DFT results

When N₃TaTh (space group Pm-3m) is calculated with r²SCAN+rVV10, the density is 11.49 g/cm³, the energy above competing phases is 227 meV/atom and the cohesive energy is 7.37 eV/atom. We ran r²SCAN+rVV10 on Ra4Ba2Au3As3 (space group P-3m1) and found that its density is 8.45 g/cm³, its energy above competing phases is 14 meV/atom and its cohesive energy is 3.70 eV/atom. When Cu₂Mn₄SnTi (space group Amm2) is calculated with r²SCAN+rVV10, the density is 7.19 g/cm³, the cohesive energy is 3.87 eV/atom and the states at Fermi level is 0.54 per eV per atom. We ran r²SCAN+rVV10 on As₂FeRbZn (space group Cmme) and found that its density is 5.12 g/cm³ and its cohesive energy is 3.16 eV/atom. When TlBiCdTe3 (space group R3m) is calculated with r²SCAN+rVV10, the density is 7.17 g/cm³, the energy above competing phases is 29 meV/atom and the cohesive energy is 2.66 eV/atom. We ran DFT (r2SCAN) on AuMnPd (space group I4mm) and found that its density is 12.49 g/cm³, its cohesive energy is 3.96 eV/atom and its states at Fermi level is 0.308 per eV per atom. We ran DFT (r2SCAN) on Eu₂LiN (space group R-3m) and found that its density is 5.33 g/cm³, its energy above competing phases is 27 meV/atom, its cohesive energy is 3.34 eV/atom and its states at Fermi level is 0.86 per eV per atom. When Ag₃Cs₂RbSb₂ (space group R-3m) is calculated with DFT (r2SCAN), the density is 5.14 g/cm³, the energy above competing phases is 23 meV/atom and the cohesive energy is 2.38 eV/atom.